HSE06 gives iron in an interstitial position (Fe_i) in c-elemental silicon (charge +1, spin 3/2, about C3v symmetry, nucleus: Si with 4 Si at 2.35 to 2.39 Å and 1 Fe at 2.78 Å, 2.78 Å from the atom with the most spin, mean of 3 alike) (remark: the isotropic part lacks core polarization) a principal ²⁹Si hyperfine value (smallest in size) of -2.76 MHz, a principal ²⁹Si hyperfine value (middle in size) of -4.52 MHz and a principal ²⁹Si hyperfine value (largest in size) of -5.38 MHz.